Simulation summary

Task: estimate the r2SCAN+rVV10 result for In₃AlP₄ (I4̄2m).
Answer: net magnetic moment μ 0.00 Bohr magnetons per atom

Task: estimate the DFT (r2SCAN) result for calcium bismuth tantalate (Cmc2₁).
Answer: net magnetic moment μ 0.00 Bohr magnetons per atom

Task: estimate the DFT (r2SCAN) result for Sc₂ZrC₂ (R3̄m).
Answer: net magnetic moment μ 0.00 Bohr magnetons per atom

Q: What does r2SCAN+rVV10 give for Ga₅As₃Te₃ (Cm)?
A: The net magnetic moment μ is 0.00 Bohr magnetons per atom.

Task: estimate the DFT (r2SCAN) result for sulvanite-type copper niobium sulfide.
Answer: net magnetic moment μ 0.00 Bohr magnetons per atom

Task: estimate the DFT (r2SCAN) result for Y₃U₂O₁₀ (C2/m) (remark: the magnetic order is undecided).
Answer: net magnetic moment μ 0.07 Bohr magnetons per atom

Q: What does vdW-DF3-opt2 give for Y₄N₃ (R3̄m)?
A: The net magnetic moment μ is 0.00 Bohr magnetons per atom.

Q: What does DFT (r2SCAN) give for Y₂Pd₂Al (C2/c)?
A: The net magnetic moment μ is 0.00 Bohr magnetons per atom.